First-principles data

crystal & space group & system & functional & result \\
\hline
RuCuAl4 & I422 & - & PBEsol & average DOS within approximately ±0.2 eV of the Fermi level 0.493 states/eV per atom \\
(11$\bar{2}$0) ordered In$_{0.5}$Ga$_{0.5}$N surface & No. 156 & d$_{slab}$ = 8.4 Å & HSE06@PBE & conduction band minimum below the vacuum level 4.4 eV \\